First-principles data

Compound; System; Method; Remark; Quadrupole coupling C_Q of ¹⁷O [MHz]; Field-gradient asymmetry η
a-InGaZnO (In:Ga:Zn = 3:2:1); "O atom (bonded to 1 In, 1 Ga and 2 Zn; to 1 Ga and 2 Zn without the defect; 3.30 Å from the defect) at an O vacancy holding one H (charge +1; as H on metal; the missing O was bonded to 1 In, 1 Ga and 1 Zn; nearest metals Ga at 1.7 Å, In at 2.0 Å, Zn at 3.2 Å, Ga at 3.2 Å and In at 3.7 Å)"; r2SCAN; "such values missed their lab check; a learned potential made the glass; includes a lasting rearrangement of the glass; the sign means little, as η is near 1"; 2.14; 0.92
a-InGaZnO (In:Ga:Zn = 1:4:1); "O atom (neighbours Ga at 1.90 Å (which has 5 O), Zn at 1.99 Å (3 O), In at 2.20 Å (5 O), In at 2.22 Å (5 O); 2.56 Å from the defect) at interstitial H (charge -1; as H on metal; nearest metals Zn at 1.8 Å, In at 1.9 Å, Ga at 2.9 Å, Zn at 2.9 Å and In at 3.1 Å)"; HSE06 on r2SCAN geometries; "such values missed their lab check; a learned potential made the glass; usually not the lowest form at this charge"; 3.08; 0.54